First-principles data

At the PBEsol level, S on O's site next to a vacancy of O in HfO2 (Pca21) (in the lowest form on its migration path) (remark: a rival form or path lies close; not checked against measurements) shows a minimum eigenvalue of the elastic dipole tensor P(q = +2), electron chemical potential at the VBM (positive for a defect that expands the host) of 8.1 eV, an intermediate principal value of the elastic dipole tensor (positive = expansive) for charge state +2, Fermi level at the VBM of 17.6 eV and a highest principal component of the elastic dipole tensor, P_max (charge state +2, Fermi level at the valence band maximum, positive for expansion of the host) of 22.6 eV.
At the DD-r2SCAN level, Tc on Ga's site in monoclinic Ga2O3 (in its lowest form at each charge) (remark: the supercell may bias an open shell's anisotropy; not checked against measurements) shows an algebraically smallest eigenvalue of P_ij, the elastic dipole tensor, in the 0 charge state (positive if the crystal expands) of 4.4 eV, an intermediate eigenvalue of the elastic dipole tensor in charge state 0 (positive for lattice expansion) of 5.9 eV and a largest principal value of the elastic dipole tensor in charge state 0 (positive for lattice expansion) of 8.6 eV.
According to HSE06, the N–vacancy complex (N_O–V_O) in α-quartz GeO2 (at the lowest point of the migration energy curve) (remark: a rival form or path lies close; depends on the cell's size; not checked against measurements) has a minimum eigenvalue of the elastic dipole tensor P(q = -1), electron chemical potential at the VBM (positive for a defect that expands the host) of -7.0 eV, an intermediate principal value of the elastic dipole tensor (positive = expansive) for charge state -1, Fermi level at the VBM of -3.0 eV and a highest principal component of the elastic dipole tensor, P_max (charge state -1, Fermi level at the valence band maximum, positive for expansion of the host) of 0.2 eV.
According to RPBE, Cu substituting for Ni (Cu_Ni) in MnP-type NiSi (remark: not checked against measurements) has a minimum principal component of the elastic dipole tensor (positive = expansive) of 1.5 eV, a second-largest principal component of the elastic dipole tensor (positive if the defect expands the lattice) of 3.1 eV and a largest eigenvalue of the defect force-dipole tensor (positive when the defect expands the lattice) of 3.5 eV.
At the DD-r2SCAN level, a vacancy of O next to a vacancy of Zn in InGaZnO4 (P2/m) (with its cations ordered, in its lowest form at each charge) (remark: not checked against measurements) shows an algebraically smallest eigenvalue of P_ij, the elastic dipole tensor, in the 0 charge state (positive if the crystal expands) of -3.8 eV, an intermediate eigenvalue of the elastic dipole tensor in charge state 0 (positive for lattice expansion) of 0.6 eV and a largest principal value of the elastic dipole tensor in charge state 0 (positive for lattice expansion) of 6.1 eV.
At the r2SCAN level, a B antisite on the N site (B_N) in BN (F-43m) (lowest-energy structure taken separately for each charge) (remark: the spin is unsure; not checked against measurements) shows an algebraically smallest eigenvalue of P_ij, the elastic dipole tensor, in the 0 charge state (positive if the crystal expands) of 8.2 eV, an intermediate eigenvalue of the elastic dipole tensor in charge state 0 (positive for lattice expansion) of 9.2 eV and a largest principal value of the elastic dipole tensor in charge state 0 (positive for lattice expansion) of 16.0 eV.
At the DD-r2SCAN level, Ag substituting for Si (Ag_Si) in 4H-SiC (P63mc) (lowest-energy structure taken separately for each charge) (remark: the spin is unsure; not checked against measurements) shows a minimum eigenvalue of the elastic dipole tensor P(q = -1), electron chemical potential at the VBM (positive for a defect that expands the host) of 9.2 eV, an intermediate principal value of the elastic dipole tensor (positive = expansive) for charge state -1, Fermi level at the VBM of 9.2 eV and a highest principal component of the elastic dipole tensor, P_max (charge state -1, Fermi level at the valence band maximum, positive for expansion of the host) of 22.5 eV.
At the HSE06 level, O on N's site in wurtzite AlN (P63mc) (in its lowest form at each charge) (remark: not checked against measurements) shows a minimum eigenvalue of the elastic dipole tensor P(q = -1), electron chemical potential at the VBM (positive for a defect that expands the host) of 2.1 eV, an intermediate principal value of the elastic dipole tensor (positive = expansive) for charge state -1, Fermi level at the VBM of 6.6 eV and a highest principal component of the elastic dipole tensor, P_max (charge state -1, Fermi level at the valence band maximum, positive for expansion of the host) of 12.5 eV.
At the r2SCAN level, interstitial Cu in α-quartz SiO2 (P3221) (in the lowest form on its migration path) (remark: not checked against measurements) shows a minimum eigenvalue of the elastic dipole tensor P(q = +1), electron chemical potential at the VBM (positive for a defect that expands the host) of 0.7 eV, an intermediate principal value of the elastic dipole tensor (positive = expansive) for charge state +1, Fermi level at the VBM of 1.1 eV and a highest principal component of the elastic dipole tensor, P_max (charge state +1, Fermi level at the valence band maximum, positive for expansion of the host) of 3.6 eV.
At the DD-r2SCAN level, Sn substituting for Si (Sn_Si) in beta-Si3N4 (lowest-energy structure taken separately for each charge) (remark: not checked against measurements) shows a minimum eigenvalue of the elastic dipole tensor P(q = -2), electron chemical potential at the VBM (positive for a defect that expands the host) of 8.4 eV, an intermediate principal value of the elastic dipole tensor (positive = expansive) for charge state -2, Fermi level at the VBM of 9.7 eV and a highest principal component of the elastic dipole tensor, P_max (charge state -2, Fermi level at the valence band maximum, positive for expansion of the host) of 31.6 eV.
According to HSE06, a Cu interstitial defect (Cu_i) in sapphire (Al2O3) (lowest-energy structure taken separately for each charge) (remark: not checked against measurements) has a minimum eigenvalue of the elastic dipole tensor P(q = +1), electron chemical potential at the VBM (positive for a defect that expands the host) of 11.1 eV, an intermediate principal value of the elastic dipole tensor (positive = expansive) for charge state +1, Fermi level at the VBM of 11.1 eV and a highest principal component of the elastic dipole tensor, P_max (charge state +1, Fermi level at the valence band maximum, positive for expansion of the host) of 28.4 eV.
According to DD-r2SCAN, Ti substituting for Zr (Ti_Zr) in monoclinic ZrO2 (lowest-energy structure taken separately for each charge) (remark: the supercell may bias an open shell's anisotropy; not checked against measurements) has a minimum eigenvalue of the elastic dipole tensor P(q = -1), electron chemical potential at the VBM (positive for a defect that expands the host) of -5.9 eV, an intermediate principal value of the elastic dipole tensor (positive = expansive) for charge state -1, Fermi level at the VBM of -3.7 eV and a highest principal component of the elastic dipole tensor, P_max (charge state -1, Fermi level at the valence band maximum, positive for expansion of the host) of 0.8 eV.
According to DD-r2SCAN, interstitial O in wurtzite GaN (P63mc) (in its lowest form at each charge) (remark: not checked against measurements) has a minimum eigenvalue of the elastic dipole tensor P(q = -2), electron chemical potential at the VBM (positive for a defect that expands the host) of 11.3 eV, an intermediate principal value of the elastic dipole tensor (positive = expansive) for charge state -2, Fermi level at the VBM of 11.3 eV and a highest principal component of the elastic dipole tensor, P_max (charge state -2, Fermi level at the valence band maximum, positive for expansion of the host) of 18.6 eV.
At the DD-r2SCAN level, a Cd substitutional (Cd_Si) in Si (lowest-energy structure taken separately for each charge) shows a minimum eigenvalue of the elastic dipole tensor P(q = -1), electron chemical potential at the VBM (positive for a defect that expands the host) of 0.8 eV, an intermediate principal value of the elastic dipole tensor (positive = expansive) for charge state -1, Fermi level at the VBM of 8.6 eV and a highest principal component of the elastic dipole tensor, P_max (charge state -1, Fermi level at the valence band maximum, positive for expansion of the host) of 8.6 eV.
According to r2SCAN, Hg substituting for Mg (Hg_Mg) in MgO (lowest-energy structure taken separately for each charge) (remark: the supercell may bias an open shell's anisotropy; not checked against measurements) has a minimum eigenvalue of the elastic dipole tensor P(q = +1), electron chemical potential at the VBM (positive for a defect that expands the host) of 9.8 eV, an intermediate principal value of the elastic dipole tensor (positive = expansive) for charge state +1, Fermi level at the VBM of 9.8 eV and a highest principal component of the elastic dipole tensor, P_max (charge state +1, Fermi level at the valence band maximum, positive for expansion of the host) of 15.6 eV.
At the DD-r2SCAN level, the Cu–Li complex (Cu_Zn–Li_Zn) in ZnO (lowest-energy structure taken separately for each charge) (remark: not checked against measurements) shows an algebraically smallest eigenvalue of P_ij, the elastic dipole tensor, in the 0 charge state (positive if the crystal expands) of -4.3 eV, an intermediate eigenvalue of the elastic dipole tensor in charge state 0 (positive for lattice expansion) of -4.2 eV and a largest principal value of the elastic dipole tensor in charge state 0 (positive for lattice expansion) of -1.7 eV.
According to HSEsol, Al substituting for Si (Al_Si) in sinoite (Si2N2O) (lowest-energy structure taken separately for each charge) (remark: the supercell may bias an open shell's anisotropy; not checked against measurements) has an algebraically smallest eigenvalue of P_ij, the elastic dipole tensor, in the 0 charge state (positive if the crystal expands) of 2.7 eV, an intermediate eigenvalue of the elastic dipole tensor in charge state 0 (positive for lattice expansion) of 6.2 eV and a largest principal value of the elastic dipole tensor in charge state 0 (positive for lattice expansion) of 8.3 eV.
According to r2SCAN, an Al interstitial defect (Al_i) in GaAs (at the lowest point of the migration energy curve) (remark: a rival form or path lies close; this method missed its lab check) has a minimum eigenvalue of the elastic dipole tensor P(q = +1), electron chemical potential at the VBM (positive for a defect that expands the host) of 8.1 eV, an intermediate principal value of the elastic dipole tensor (positive = expansive) for charge state +1, Fermi level at the VBM of 9.9 eV and a highest principal component of the elastic dipole tensor, P_max (charge state +1, Fermi level at the valence band maximum, positive for expansion of the host) of 9.9 eV.
At the r2SCAN level, N on O's site in Cu2O (Pn-3m) (in its lowest form at each charge) (remark: the supercell may bias an open shell's anisotropy; not checked against measurements) shows a minimum eigenvalue of the elastic dipole tensor P(q = +1), electron chemical potential at the VBM (positive for a defect that expands the host) of -2.0 eV, an intermediate principal value of the elastic dipole tensor (positive = expansive) for charge state +1, Fermi level at the VBM of -1.8 eV and a highest principal component of the elastic dipole tensor, P_max (charge state +1, Fermi level at the valence band maximum, positive for expansion of the host) of 0.5 eV.
At the HSE06 level, a Zn interstitial defect (Zn_i) in ordered Hf0.5Zr0.5O2 (Pc) (ordered phase of the alloy, lowest-energy point on the hopping path) (remark: a rival form or path lies close; not checked against measurements) shows a minimum eigenvalue of the elastic dipole tensor P(q = +2), electron chemical potential at the VBM (positive for a defect that expands the host) of 12.2 eV, an intermediate principal value of the elastic dipole tensor (positive = expansive) for charge state +2, Fermi level at the VBM of 15.1 eV and a highest principal component of the elastic dipole tensor, P_max (charge state +2, Fermi level at the valence band maximum, positive for expansion of the host) of 27.6 eV.
According to HSE06, Fe on La's site in hexagonal La2O3 (P-3m1) (in its lowest form at each charge) (remark: the supercell may bias an open shell's anisotropy; not checked against measurements) has a minimum eigenvalue of the elastic dipole tensor P(q = +2), electron chemical potential at the VBM (positive for a defect that expands the host) of -7.6 eV, an intermediate principal value of the elastic dipole tensor (positive = expansive) for charge state +2, Fermi level at the VBM of -4.6 eV and a highest principal component of the elastic dipole tensor, P_max (charge state +2, Fermi level at the valence band maximum, positive for expansion of the host) of 2.9 eV.
According to HSE06, As on Ge's site next to P on Ge's site in diamond-cubic Ge (Fd-3m) (in its lowest form at each charge) has an algebraically smallest eigenvalue of P_ij, the elastic dipole tensor, in the 0 charge state (positive if the crystal expands) of -3.1 eV, an intermediate eigenvalue of the elastic dipole tensor in charge state 0 (positive for lattice expansion) of -3.1 eV and a largest principal value of the elastic dipole tensor in charge state 0 (positive for lattice expansion) of 6.8 eV.
At the r2SCAN level, Ga on C's site next to a vacancy of C in C (Fd-3m) (in the lowest form on its migration path) (remark: depends on the cell's size; this method missed its lab check) shows a minimum eigenvalue of the elastic dipole tensor P(q = -2), electron chemical potential at the VBM (positive for a defect that expands the host) of -11.5 eV, an intermediate principal value of the elastic dipole tensor (positive = expansive) for charge state -2, Fermi level at the VBM of 27.0 eV and a highest principal component of the elastic dipole tensor, P_max (charge state -2, Fermi level at the valence band maximum, positive for expansion of the host) of 34.2 eV.
At the HSE06 level, the Ga–H complex (Ga_In–H_i) in bixbyite In2O3 (lowest-energy structure taken separately for each charge) (remark: not checked against measurements) shows a minimum eigenvalue of the elastic dipole tensor P(q = +1), electron chemical potential at the VBM (positive for a defect that expands the host) of -6.4 eV, an intermediate principal value of the elastic dipole tensor (positive = expansive) for charge state +1, Fermi level at the VBM of -4.7 eV and a highest principal component of the elastic dipole tensor, P_max (charge state +1, Fermi level at the valence band maximum, positive for expansion of the host) of -2.2 eV.
At the r2SCAN level, S substituting for Si (S_Si) in α-MoSi2 (remark: not checked against measurements) shows a minimum principal component of the elastic dipole tensor (positive = expansive) of -2.8 eV, a second-largest principal component of the elastic dipole tensor (positive if the defect expands the lattice) of 2.9 eV and a largest eigenvalue of the defect force-dipole tensor (positive when the defect expands the lattice) of 2.9 eV.